First-principles data

formula; space group; functional; result
InScY₂N₄; Pmm2; r2SCAN+D3(BJ); theoretical lowest direct bandgap 0.975 eV
SnZn₂GeAs₄; I4̄; HSEsol; "theoretical lowest direct bandgap 0.752 eV; harmonic mean of the directional hole effective masses 0.102 m₀"